Task: estimate the DFT (PBEsol) result for a neutral Cu-on-S antisite defect in Cu2ZnGeS2Se2 in Fmm2, no. 42 (calculated in a cell of 40 atoms) (remark: doubtful).
Answer: total spin moment per cell 0.381 Bohr magnetons and largest single-site spin moment (m_max) 0.043 Bohr magnetons

Task: estimate the r2SCAN meta-GGA result for Ca5Ge3H in Fmmm, no. 69.
Answer: length of lattice vector a 10.92 Å, b lattice parameter 10.92 Å and cell parameter along the c axis 14.43 Å

Task: estimate the r²SCAN-L result for the (10-10) surface of HfPtGe in P-62m (11.6 Å film).
Answer: WF 3.79 eV

Q: What does r2SCAN meta-GGA give for a neutral Ga-on-Al antisite (site 3 of 3) in Ga5Al3AsSb7 in Pmm2 (32-atom cell)?
A: The average outward relaxation of the first-neighbor shell around the defect is 0.000 Å and the greatest distance moved by any host atom is 0.009 Å.